clean a-InGaZnO4 slab, surface Zn atom (bonded to 3 O, and to F of the adsorbate; 1.5 Å below the adsorbate-free surface's top heavy atom) beside intact adsorbed MoF6, at a coverage of 0.86/nm² by PBEsol ΔSCF on r²SCAN+rVV10 geometries (remark: its lab check passed, but had no case like this; one small patch, and a learned potential made the glass; partly dissociated, with a bond stretched by over 18%; a bond of the surface opens) → Zn 2p3/2 binding energy shift relative to the substrate peak 0.39 eV
bare wurtzite ZnO(10-10), surface Zn atom (bonded to 3 O, and to Cl of the adsorbate; level with the adsorbate-free surface's top heavy atom; one of 2 alike) beside the adsorbed product of the step MoO2Cl2 → MoO2Cl* + Cl*, coverage 0.75 per nm² by r²SCAN ΔSCF on r²SCAN+rVV10 geometries (remark: its lab check passed, but had no case like this; the product may have lower forms) → Zn 2p3/2 binding energy shift relative to the substrate peak 0.87 eV, initial-state contribution to the Zn 2p3/2 core-level shift relative to the substrate peak 0.77 eV, final-state contribution to the Zn 2p3/2 core-level shift relative to the substrate peak 0.10 eV
Al2O3(0001) (α phase, clean surface), Zn atom (in CH3Zn; bonded to C, and to 2 O of the surface) of reacted ZnMe2 (split into CH3Zn (on O) and CH3 (on Al)), at a coverage of 0.73/nm² by HSE06 ΔSCF on r²SCAN+rVV10 geometries (remark: not checked against measurements; other products may be lower) → core-level Zn 2p3/2 binding-energy shift (relative to Zn bonded to 2 C in gaseous ZnMe2) -2.21 eV